Calculated properties

According to PET-OMat-S (machine-learned potential), Li2VCo3O8 (space group R3m) has a Voigt–Reuss–Hill shear modulus of 67.89 GPa, a Young's modulus E in the Hill approximation of 172.6 GPa, a C11 of 241.6 GPa, a C12 of 81.13 GPa, a C13 of 72.36 GPa and a C33 of 200.8 GPa.

At the DFT (PBE) level, V2H (space group I41/amd) (+2% biaxial strain in the (100) plane) shows a cell volume per atom of 9.9 Å^3/atom.